According to HSE06, As on O's site in monoclinic HfO2 [P21/c] (on the O site with 4 Hf neighbours at a mean 2.20 Å, net spin 1 μB at charge +4 and 0 μB at charge +3) (remark: it has rearranged away from the named sites; one charge is never the lowest (negative U); an unsure charge correction; the host also self-traps holes; such values missed their lab check) has a free-to-bound emission linewidth at 0 K (hole capture in charge state +3) of 0.47 eV.